DFT results

At the rev-vdW-DF2 level, adjacent substitutional cobalt (on the molybdenum site) and oxygen (on the sulfur site) in free-standing monolayer 2H-MoS₂ (remark: not checked against measurements) shows a binding energy (positive if they attract) (between neutral defects) of 0.34 eV. At the r2SCAN level, an O atom (neighbours Ga at 1.91 Å (which has 5 O), Zn at 2.01 Å (5 O), Zn at 2.06 Å (4 O), Zn at 2.07 Å (4 O); 2.72 Å from the defect) at an O vacancy (charge 0; the missing O was bonded to 2 Ga and 1 Zn; nearest metals Ga at 1.5 Å, Ga at 1.6 Å, Zn at 2.3 Å, Zn at 3.3 Å and Ga at 3.6 Å) in amorphous oxide of Ga and Zn in the atomic ratio 1:1 (remark: not checked against measurements; a learned potential made the glass; with the core hole its sign may differ) shows an initial-state O 1s binding-energy shift (relative to its element's mean in the defect-free film) of -0.13 eV and an initial-state O 1s binding-energy shift (relative to the same atom without the defect) of 0.32 eV. At the HSE06 level, the point defect W_Ga in gallium arsenide (net charge +1, total spin 1, approximate point group Td) shows a net spin on all the As atoms of 0.05 electrons, a net spin on all the Ga atoms of 0.28 electrons and a net spin on all the W atoms of 1.67 electrons. According to RPBE//rev-vdW-DF2, dissociation of adsorbed HI into H and I on the mixed Al/Ir-terminated (110) surface of IrAl at a precoverage of 4.9 I per nm² (1.02 nm² of surface per periodic cell) (remark: any barrier to entering the layer is left out) has an energy of the transition state relative to the gas-phase reactant of 0.40 eV. According to HSE06 on r2SCAN geometries, an O atom (bonded to 1 Ga and 2 Zn; 2.66 Å from the defect) at an O vacancy (charge +2; the missing O was bonded to 2 Ga and 1 Zn; nearest metals Zn at 1.8 Å, Ga at 2.1 Å, Ga at 2.6 Å, Zn at 3.0 Å and Ga at 3.3 Å) in amorphous oxide of Ga and Zn in the atomic ratio 2:1 (remark: such values missed their lab check; a learned potential made the glass) has a quadrupole coupling C_Q of ¹⁷O of 5.16 MHz. At the PBEsol level, the band of the N-H stretch of weakly hydrogen-bonded NH bonded to Hf and Si (one mode per cell) at the reacting site after the step N-H* + Hf(NMe2)4 → N-Hf(NMe2)3* + HNMe2 on β-Si₃N₄(10-10) with surface densities of 4.5 nm⁻² for NH₂ and 4.5 nm⁻² for NH (cell covering 1.3 square nanometres) (remark: not checked against measurements; the product may have lower forms) shows an infrared intensity (per cell, field normal to the surface) of 0.6 km/mol. According to HISS, V_S + N near the interface of amorphous Al₂O₃ on single-layer MoS₂ (1.5 Å from interface 1, on the MoS₂ monolayer side) (remark: one site in one model; not checked against measurements) has a passivation reaction energy (negative if exothermic) exchanging atoms with N2 molecules (Fermi level at mid-gap of monolayer MoS2) of -0.97 eV and a passivation reaction energy (negative if exothermic) from NH3, releasing 3/2 H2 (Fermi level at mid-gap of monolayer MoS2) of 0.26 eV. At the LC-ωPBE-D3(BJ)/SMD//B3LYP-D4 level, HF₂⁻-induced cleavage of the Si-C bond of SiF₃-CH₂Cl in water (cluster model of an as-deposited or plasma-treated low-k film) (extra explicit waters: 3, etchant: 1 M, mechanism: associative) (remark: this method missed its lab check) shows a Gibbs energy barrier at 25 °C (largest rise from the reactants or any minimum reached first) of 93.6 kJ/mol and a log10 of the Eyring rate per bond in s⁻¹ (25 °C, 1 mol/L of etchant) of -3.6.